{"formula": "Cs2UO4", "sg": "#65", "xc": "AM05", "average high-frequency dielectric constant": 2.993, "long-wavelength refractive index n_∞ averaged over polarisation directions": 1.730}
{"formula": "MgHgCdS3", "sg": "P3m1", "case": "on the lattice of MgHgZnS3", "xc": "PBEsol", "remark": "doubtful", "average high-frequency dielectric constant": 6.547, "long-wavelength refractive index n_∞ averaged over polarisation directions": 2.559}
{"formula": "4H-GeC", "sg": "P63mc", "case": "-4.5% uniaxial strain along [0001]", "xc": "LDA", "average high-frequency dielectric constant": 7.841, "long-wavelength refractive index n_∞ averaged over polarisation directions": 2.800, "optical birefringence (extraordinary minus ordinary)": -0.073}
{"formula": "Cs2Rb2HgSb2", "sg": "#166", "xc": "PBEsol", "remark": "doubtful", "average high-frequency dielectric constant": 5.550, "long-wavelength refractive index n_∞ averaged over polarisation directions": 2.356}